Calculated properties

Crystal  Space group  Case  Functional  Result
Ge3Si  Pmma, #51  -3% (010) biaxial strain  DFT (PBEsol)  atomic volume 21.1 Å3/atom
Sc-Au-Cu compound ScAuCu  Cmcm, #63  keeping the ScNiCu lattice  DFT (PBEsol)  density of states N(E) averaged over approximately EF ± 0.2 eV 0.475 states/eV per atom; polarization-averaged intraband plasma energy 5.147 eV; ⟨ρλ⟩ (orientational average) 11.49 10⁻¹⁶ Ω m²
Ba2V3O9  P21  -  HSEsol  magnetization M 0.07 μ_B/atom
LaLuCu2O4 (lanthanum lutetium copper oxide)  P-3m1, #164  -  AM05  formation enthalpy -2.22 eV/atom